180° DW on (31-40) in wurtzite-type ZnO, kinked IDB*, kink spacing 3½ cells, migrating by kink motion, +4% biaxial strain perpendicular to the polar axis
functional: r²SCAN+rVV10
⟨d(Zn)⟩ in the domain interior: 1.995 Å
mean Zn bond length at the domain wall: 1.999 Å
mean bond length of Zn at the moving wall's transition state: 2.003 Å